DFT (PBEsol) predicts that Ag2 Hf1 Zr1 (#99) has a density of states within about 0.2 eV of the Fermi level of 0.538 states/eV per atom, a mean Fermi velocity of 4.791 10⁵ m/s, a shear modulus (Hill average) of 56.21 GPa, a Young's modulus (Hill average) of 147.0 GPa, an elastic constant C11 of 170.6 GPa and an elastic constant C12 of 106.1 GPa.